Relaxed structures from a DFT study of C on O's site next to Ca on Ga's site in Ga2O3 (C2/m); on the O site with 3 Ga at a mean 1.91 Å and the Ga site with 6 O at a mean 2.00 Å

They can include metastable forms, forms that only their symmetry keeps from distorting, and reference structures, such as a clean host or a free molecule. Many lattices were held, and may come from another functional. Learned potentials proposed many of the starting structures, and made any amorphous part.

A supercell with the defect (1 C, 1 Ca, 67 Ga and 101 O atoms, net moment 1 μB), relaxed in HSE06:
170
Lattice="-3.3507 -4.5598 -11.2842 -1.3888 -12.1593 5.641 -10.8679 6.0797 -5.6454" pbc="T T T"
Ga -13.554 -1.532 -15.264
Ga -13.504 1.511 -15.267
O -13.052 -4.563 -13.507
O -13.063 -1.515 -13.501
O -13.033 1.523 -13.498
Ga -10.173 -3.051 -12.95
Ga -10.149 0.001 -12.949
O -9.18 -4.569 -12.682
O -9.195 -1.536 -12.645
Ga -13.395 -6.083 -12.353
Ga -13.369 -3.032 -12.343
Ga -13.385 0.01 -12.339
O -11.508 -6.089 -11.674
O -5.376 -4.553 -11.657
O -11.52 -3.04 -11.665
O -11.5 -0.004 -11.648
O -13.572 -7.597 -10.961
O -7.432 -6.071 -10.966
O -13.582 -4.568 -10.954
O -7.439 -3.05 -10.915
O -13.562 -1.506 -10.921
Ga -11.711 -10.664 -10.267
Ga -11.681 -7.609 -10.254
Ga -11.688 -4.56 -10.276
Ga -5.55 -6.022 -10.239
Ga -5.518 -3.02 -10.249
Ga -11.681 -1.508 -10.24
Ga -11.686 1.512 -10.229
O -9.794 -4.534 -9.977
O -9.759 -7.601 -9.876
O -3.636 -6.077 -9.922
O -9.78 -1.518 -9.905
O -9.785 1.506 -9.914
Ga -8.778 -9.152 -9.751
Ga -8.776 -6.034 -9.677
Ga -8.786 -3.039 -9.622
Ga -8.785 -0.001 -9.622
O -12.036 -12.171 -9.077
O -12.084 -9.149 -9.14
O -5.879 -7.518 -9.067
O -12.072 -6.065 -9.137
O -5.847 -4.513 -9.096
O -12.046 -3.041 -9.111
O -5.882 -1.529 -9.058
O -12.036 -0.002 -9.054
O -12.007 3.041 -9.082
O -6.449 -10.139 -8.614
C -7.724 -9.675 -8.201
O -8.191 -5.856 -7.989
O -8.318 -12.294 -7.838
O -8.366 -2.992 -7.845
O -8.362 0.009 -7.838
Ga -11.663 -9.164 -7.354
Ga -11.644 -6.084 -7.352
Ga -11.539 -3.064 -7.363
Ga -5.377 -7.568 -7.284
Ga -5.444 -4.542 -7.315
Ga -5.437 -1.521 -7.283
Ga -11.59 0.003 -7.279
Ga -11.554 3.05 -7.316
O -4.457 -12.137 -7.099
O -10.547 -10.621 -7.077
Ga -5.397 -10.595 -7.086
O -10.771 -7.629 -7.116
O -10.597 -4.592 -7.055
O -4.388 -9.096 -7.006
O -4.417 -6.037 -7.027
O -4.438 -3.031 -7.011
O -10.625 -1.523 -6.979
O -10.612 1.516 -6.968
O -10.579 4.568 -7.024
Ca -8.632 -7.676 -6.843
Ga -8.67 -13.735 -6.659
Ga -8.595 -10.721 -6.658
Ga -8.662 -4.552 -6.713
Ga -2.542 -3.049 -6.682
Ga -8.688 -1.507 -6.681
Ga -8.684 1.524 -6.684
O -6.755 -13.702 -5.994
O -12.928 -9.156 -5.993
O -12.928 -6.071 -5.995
O -6.756 -4.514 -6.008
O -6.786 -1.502 -6.004
O -6.796 1.513 -5.983
O -6.592 -7.626 -5.901
O -6.689 -10.714 -5.821
O -8.82 -12.2 -5.262
O -8.796 -5.958 -5.259
O -2.699 -4.568 -5.282
O -8.857 -2.999 -5.284
O -2.694 -1.524 -5.279
O -8.864 0.003 -5.271
O -8.862 3.014 -5.268
O -8.785 -9.293 -5.21
Ga -13.04 -7.617 -4.609
Ga -6.935 -6.092 -4.609
Ga -6.944 -3.044 -4.609
Ga -6.951 -0.004 -4.589
Ga -6.968 3.029 -4.582
Ga -6.92 -12.168 -4.517
Ga -6.932 -9.137 -4.527
O -4.996 -15.203 -4.275
O -4.988 -12.188 -4.251
O -11.12 -7.602 -4.304
O -11.178 -4.552 -4.289
O -5.025 -3.032 -4.268
O -5.035 0.006 -4.271
O -4.998 -9.141 -4.2
O -5.021 -6.077 -4.236
O -11.233 -1.498 -4.232
O -11.247 1.501 -4.199
Ga -3.998 -13.699 -3.974
Ga -4.011 -10.664 -3.965
Ga -10.157 -9.144 -3.996
Ga -4.036 -7.599 -3.977
Ga -10.147 -6.061 -4.014
Ga -4.042 -4.557 -3.998
Ga -10.195 -3.032 -3.999
Ga -4.041 -1.511 -4
Ga -10.193 0.005 -3.98
O -7.266 -10.663 -3.35
O -7.31 -7.601 -3.413
O -7.261 -4.551 -3.447
O -7.285 -1.525 -3.447
O -7.298 1.508 -3.43
O -3.55 -13.693 -2.197
O -3.572 -10.666 -2.191
O -9.756 -9.129 -2.202
O -3.573 -7.597 -2.182
O -9.728 -6.071 -2.226
O -3.531 -4.568 -2.238
O -9.725 -3.03 -2.234
O -3.563 -1.52 -2.235
O -3.572 1.489 -2.206
Ga -6.839 -7.593 -1.65
Ga -6.829 -4.555 -1.683
Ga -6.819 -1.526 -1.682
Ga -6.818 -10.645 -1.597
O -5.838 -6.076 -1.387
O -11.974 -4.537 -1.407
O -5.829 -3.042 -1.376
O -5.828 -12.169 -1.343
O -5.841 -9.108 -1.34
Ga -3.95 -9.148 -1.077
Ga -10.066 -7.596 -1.075
Ga -3.939 -6.068 -1.068
Ga -10.06 -4.554 -1.075
Ga -3.912 -3.03 -1.11
Ga -3.919 -0.016 -1.06
Ga -3.93 -12.184 -1.034
O -2.04 -9.16 -0.43
O -8.196 -7.624 -0.378
O -8.168 -4.549 -0.394
O -2.026 -3.015 -0.374
O -2.036 -6.089 -0.24
O -4.07 -4.534 0.244
O -10.232 -6.092 0.33
O -4.1 -10.623 0.372
O -4.071 -7.563 0.412
Ga -2.176 -7.756 0.857
Ga -2.25 -4.435 1.018
Ga -2.215 -10.69 1.052
O -6.464 -6.11 1.283
O -6.438 -9.122 1.369
Ga -5.442 -10.631 1.671
Ga -5.456 -7.599 1.691
O -2.539 -12.184 2.206
O -2.541 -9.112 2.167
Ga -2.077 -12.149 3.976
Ga -2.112 -9.105 3.956
